Computed values

[r2SCAN] orthorhombic samarium iridium germanide SmIrGe2 [Immm, No. 71]: unscreened free-electron (Drude) plasma energy = 3.17 eV, minimum Drude plasma frequency over polarization directions = 2.20 eV, lowest plasmon frequency = 17.14 eV, absorptance averaged over the solar spectrum in the opaque limit = 51 %, light transmittance τ_v of a 10 nm layer = 30 %, width of the photon-energy range with hyperbolic dispersion = 0.00 eV
[r2SCAN] hexagonal AgZn3 intermetallic [P63/mmc, No. 194]: unscreened free-electron (Drude) plasma energy = 9.02 eV, lowest plasmon frequency = 11.93 eV, plasmonic figure of merit −ε′/ε″ at 633 nm = 0.05, absorptance averaged over the solar spectrum in the opaque limit = 23 %, light transmittance τ_v of a 10 nm layer = 14 %, width of the photon-energy range with hyperbolic dispersion = 0.00 eV
[r2SCAN] TaVAl2 [I4/mmm]: unscreened free-electron (Drude) plasma energy = 4.95 eV, minimum Drude plasma frequency over polarization directions = 4.33 eV, lowest plasmon frequency = 17.30 eV, plasmonic figure of merit −ε′/ε″ at 633 nm = 0.37, absorptance averaged over the solar spectrum in the opaque limit = 37 %, light transmittance τ_v of a 10 nm layer = 28 %
[r2SCAN] hexagonal BaAu4Sn6 intermetallic [P-6m2, No. 187]: unscreened free-electron (Drude) plasma energy = 4.18 eV, minimum Drude plasma frequency over polarization directions = 4.02 eV, lowest plasmon frequency = 12.03 eV, plasmonic figure of merit −ε′/ε″ at 633 nm = 0.56, absorptance averaged over the solar spectrum in the opaque limit = 26 %, light transmittance τ_v of a 10 nm layer = 17 %
[r2SCAN] orthorhombic CoNi2Zn intermetallic [Pmmm, No. 47]: unscreened free-electron (Drude) plasma energy = 6.06 eV, minimum Drude plasma frequency over polarization directions = 5.46 eV, lowest plasmon frequency = 11.90 eV, plasmonic figure of merit −ε′/ε″ at 633 nm = 0.66, absorptance averaged over the solar spectrum in the opaque limit = 31 %, light transmittance τ_v of a 10 nm layer = 25 %
[r2SCAN] rhombohedral LaMgPd4Ga2 intermetallic [R-3m, No. 166]: unscreened free-electron (Drude) plasma energy = 5.11 eV, minimum Drude plasma frequency over polarization directions = 3.88 eV, lowest plasmon frequency = 11.48 eV, plasmonic figure of merit −ε′/ε″ at 633 nm = 0.96, absorptance averaged over the solar spectrum in the opaque limit = 31 %, light transmittance τ_v of a 10 nm layer = 42 %
[r2SCAN+rVV10] tetragonal La4RuBi2 intermetallic [I4/mmm, No. 139]: unscreened free-electron (Drude) plasma energy = 2.93 eV, minimum Drude plasma frequency over polarization directions = 2.45 eV, lowest plasmon frequency = 10.63 eV, absorptance averaged over the solar spectrum in the opaque limit = 53 %, light transmittance τ_v of a 10 nm layer = 29 %, width of the photon-energy range with hyperbolic dispersion = 0.00 eV
[r2SCAN] tetragonal calcium palladium tin antimonide Ca2Pd4SnSb3 [P-4m2, No. 115]: unscreened free-electron (Drude) plasma energy = 4.83 eV, minimum Drude plasma frequency over polarization directions = 4.55 eV, lowest plasmon frequency = 13.27 eV, plasmonic figure of merit −ε′/ε″ at 633 nm = 0.87, absorptance averaged over the solar spectrum in the opaque limit = 39 %, light transmittance τ_v of a 10 nm layer = 54 %
[r2SCAN] tetragonal HfZrGa6 intermetallic [P4/mmm, No. 123]: unscreened free-electron (Drude) plasma energy = 7.68 eV, lowest plasmon frequency = 15.17 eV, plasmonic figure of merit −ε′/ε″ at 633 nm = 0.49, absorptance averaged over the solar spectrum in the opaque limit = 29 %, light transmittance τ_v of a 10 nm layer = 24 %, width of the photon-energy range with hyperbolic dispersion = 0.00 eV
[r2SCAN] orthorhombic Y5PtIn2 intermetallic [Pbam, No. 55]: unscreened free-electron (Drude) plasma energy = 2.03 eV, minimum Drude plasma frequency over polarization directions = 1.51 eV, lowest plasmon frequency = 12.36 eV, plasmonic figure of merit −ε′/ε″ at 633 nm = 0.27, absorptance averaged over the solar spectrum in the opaque limit = 45 %, light transmittance τ_v of a 10 nm layer = 35 %
[r2SCAN] tetragonal lanthanum platinum silver silicide La2Pt4AgSi3 [P-4m2, No. 115]: unscreened free-electron (Drude) plasma energy = 4.28 eV, minimum Drude plasma frequency over polarization directions = 2.92 eV, lowest plasmon frequency = 14.79 eV, plasmonic figure of merit −ε′/ε″ at 633 nm = 0.05, absorptance averaged over the solar spectrum in the opaque limit = 44 %, light transmittance τ_v of a 10 nm layer = 34 %
[r2SCAN] tetragonal Ba2PdGa10 intermetallic [I4/mmm, No. 139]: unscreened free-electron (Drude) plasma energy = 4.24 eV, minimum Drude plasma frequency over polarization directions = 2.57 eV, lowest plasmon frequency = 12.37 eV, plasmonic figure of merit −ε′/ε″ at 633 nm = 0.07, absorptance averaged over the solar spectrum in the opaque limit = 37 %, light transmittance τ_v of a 10 nm layer = 20 %
[r2SCAN] tetragonal yttrium palladium zinc silicide Y2Pd4ZnSi3 [P-4m2, No. 115]: unscreened free-electron (Drude) plasma energy = 4.63 eV, minimum Drude plasma frequency over polarization directions = 3.69 eV, lowest plasmon frequency = 15.41 eV, plasmonic figure of merit −ε′/ε″ at 633 nm = 0.53, absorptance averaged over the solar spectrum in the opaque limit = 37 %, light transmittance τ_v of a 10 nm layer = 41 %
[r2SCAN] orthorhombic titanium palladium oxide Ti3PdO [Cmcm, No. 63]: unscreened free-electron (Drude) plasma energy = 2.89 eV, minimum Drude plasma frequency over polarization directions = 2.18 eV, lowest plasmon frequency = 9.47 eV, plasmonic figure of merit −ε′/ε″ at 633 nm = 0.20, absorptance averaged over the solar spectrum in the opaque limit = 40 %, light transmittance τ_v of a 10 nm layer = 22 %
[r2SCAN] hexagonal Hf5Zr intermetallic [P-62m, No. 189]: unscreened free-electron (Drude) plasma energy = 3.94 eV, minimum Drude plasma frequency over polarization directions = 3.88 eV, lowest plasmon frequency = 9.15 eV, absorptance averaged over the solar spectrum in the opaque limit = 42 %, light transmittance τ_v of a 10 nm layer = 17 %, width of the photon-energy range with hyperbolic dispersion = 0.00 eV
[r2SCAN] CaPdAs [I41md]: unscreened free-electron (Drude) plasma energy = 3.85 eV, minimum Drude plasma frequency over polarization directions = 3.49 eV, lowest plasmon frequency = 1.32 eV, transparency window width above the plasmon energy = 0.00 eV, plasmonic figure of merit −ε′/ε″ at 633 nm = 0.00, absorptance averaged over the solar spectrum in the opaque limit = 51 %
[r2SCAN] Sr6Ag2Al [Fmmm]: unscreened free-electron (Drude) plasma energy = 2.54 eV, minimum Drude plasma frequency over polarization directions = 1.97 eV, lowest plasmon frequency = 7.44 eV, plasmonic figure of merit −ε′/ε″ at 633 nm = 1.2, absorptance averaged over the solar spectrum in the opaque limit = 36 %, light transmittance τ_v of a 10 nm layer = 58 %
[r2SCAN] tetragonal strontium copper gold germanide SrCuAuGe2 [I-4m2, No. 119]: unscreened free-electron (Drude) plasma energy = 5.68 eV, minimum Drude plasma frequency over polarization directions = 5.11 eV, lowest plasmon frequency = 13.77 eV, absorptance averaged over the solar spectrum in the opaque limit = 45 %, light transmittance τ_v of a 10 nm layer = 37 %, width of the photon-energy range with hyperbolic dispersion = 0.00 eV
[r2SCAN] tetragonal Ba2Zn3Ga4Sn intermetallic [P-4m2, No. 115]: unscreened free-electron (Drude) plasma energy = 4.48 eV, minimum Drude plasma frequency over polarization directions = 2.81 eV, lowest plasmon frequency = 11.59 eV, absorptance averaged over the solar spectrum in the opaque limit = 39 %, light transmittance τ_v of a 10 nm layer = 19 %, width of the photon-energy range with hyperbolic dispersion = 0.00 eV
[r2SCAN] orthorhombic Sc3NiCu2 intermetallic [Cmmm, No. 65]: unscreened free-electron (Drude) plasma energy = 4.89 eV, minimum Drude plasma frequency over polarization directions = 4.08 eV, lowest plasmon frequency = 13.30 eV, plasmonic figure of merit −ε′/ε″ at 633 nm = 0.29, absorptance averaged over the solar spectrum in the opaque limit = 39 %, light transmittance τ_v of a 10 nm layer = 51 %
[r2SCAN] YNb2Ga4 [I4/mmm]: unscreened free-electron (Drude) plasma energy = 3.61 eV, minimum Drude plasma frequency over polarization directions = 3.38 eV, lowest plasmon frequency = 16.28 eV, absorptance averaged over the solar spectrum in the opaque limit = 48 %, light transmittance τ_v of a 10 nm layer = 24 %, width of the photon-energy range with hyperbolic dispersion = 0.00 eV
[r2SCAN] tetragonal YBi2O4Te [P4/mmm, No. 123]: unscreened free-electron (Drude) plasma energy = 3.15 eV, minimum Drude plasma frequency over polarization directions = 0.30 eV, lowest plasmon frequency = 12.55 eV, absorptance averaged over the solar spectrum in the opaque limit = 69 %, light transmittance τ_v of a 10 nm layer = 88 %, width of the photon-energy range with hyperbolic dispersion = 0.87 eV
[r2SCAN] hexagonal PrMgPt intermetallic [P-62m, No. 189]: unscreened free-electron (Drude) plasma energy = 3.39 eV, minimum Drude plasma frequency over polarization directions = 2.92 eV, lowest plasmon frequency = 12.22 eV, plasmonic figure of merit −ε′/ε″ at 633 nm = 0.23, absorptance averaged over the solar spectrum in the opaque limit = 39 %, light transmittance τ_v of a 10 nm layer = 27 %
[r2SCAN+rVV10] orthorhombic potassium strontium indium arsenide K2SrInAs2 [Pmc21, No. 26]: unscreened free-electron (Drude) plasma energy = 1.65 eV, minimum Drude plasma frequency over polarization directions = 0.48 eV, lowest plasmon frequency = 0.86 eV, interband absorption edge = 1.07 eV, transparency window width above the plasmon energy = 0.21 eV, absorptance averaged over the solar spectrum in the opaque limit = 70 %
[r2SCAN] hexagonal CaYPd4In2 intermetallic [P-6m2, No. 187]: unscreened free-electron (Drude) plasma energy = 5.31 eV, minimum Drude plasma frequency over polarization directions = 3.88 eV, lowest plasmon frequency = 10.87 eV, plasmonic figure of merit −ε′/ε″ at 633 nm = 0.70, absorptance averaged over the solar spectrum in the opaque limit = 34 %, light transmittance τ_v of a 10 nm layer = 45 %
[r2SCAN] rhombohedral CrPt2Sn4 intermetallic [R-3m, No. 166]: unscreened free-electron (Drude) plasma energy = 5.18 eV, minimum Drude plasma frequency over polarization directions = 3.77 eV, lowest plasmon frequency = 14.53 eV, absorptance averaged over the solar spectrum in the opaque limit = 39 %, light transmittance τ_v of a 10 nm layer = 20 %, width of the photon-energy range with hyperbolic dispersion = 0.00 eV
[r2SCAN] orthorhombic Ba2Pd2Au intermetallic [Immm, No. 71]: unscreened free-electron (Drude) plasma energy = 3.21 eV, minimum Drude plasma frequency over polarization directions = 2.19 eV, lowest plasmon frequency = 19.71 eV, absorptance averaged over the solar spectrum in the opaque limit = 53 %, light transmittance τ_v of a 10 nm layer = 41 %, width of the photon-energy range with hyperbolic dispersion = 0.00 eV
[r2SCAN] orthorhombic SrCoAl4 intermetallic [Pmma, No. 51]: unscreened free-electron (Drude) plasma energy = 3.62 eV, minimum Drude plasma frequency over polarization directions = 3.10 eV, lowest plasmon frequency = 14.13 eV, absorptance averaged over the solar spectrum in the opaque limit = 47 %, light transmittance τ_v of a 10 nm layer = 20 %, width of the photon-energy range with hyperbolic dispersion = 0.00 eV
[r2SCAN] trigonal Sc2PdAl6 intermetallic [P-3m1, No. 164]: unscreened free-electron (Drude) plasma energy = 4.31 eV, minimum Drude plasma frequency over polarization directions = 4.24 eV, lowest plasmon frequency = 15.67 eV, plasmonic figure of merit −ε′/ε″ at 633 nm = 0.16, absorptance averaged over the solar spectrum in the opaque limit = 38 %, light transmittance τ_v of a 10 nm layer = 21 %
[r2SCAN] cubic Hf2MnCu intermetallic [Fm-3m, No. 225]: unscreened free-electron (Drude) plasma energy = 4.36 eV, lowest plasmon frequency = 15.94 eV, plasmonic figure of merit −ε′/ε″ at 633 nm = 0.09, absorptance averaged over the solar spectrum in the opaque limit = 43 %, light transmittance τ_v of a 10 nm layer = 25 %, ⟨ε_2^inter⟩ (800–2500 nm) = 34
[r2SCAN] orthorhombic Sc6PtAg5 intermetallic [Immm, No. 71]: unscreened free-electron (Drude) plasma energy = 4.17 eV, minimum Drude plasma frequency over polarization directions = 3.65 eV, lowest plasmon frequency = 11.32 eV, plasmonic figure of merit −ε′/ε″ at 633 nm = 0.51, absorptance averaged over the solar spectrum in the opaque limit = 40 %, light transmittance τ_v of a 10 nm layer = 54 %
[r2SCAN] orthorhombic zirconium gold antimonide ZrAuSb2 [Amm2, No. 38]: unscreened free-electron (Drude) plasma energy = 5.68 eV, minimum Drude plasma frequency over polarization directions = 5.25 eV, lowest plasmon frequency = 16.15 eV, plasmonic figure of merit −ε′/ε″ at 633 nm = 0.06, absorptance averaged over the solar spectrum in the opaque limit = 40 %, light transmittance τ_v of a 10 nm layer = 25 %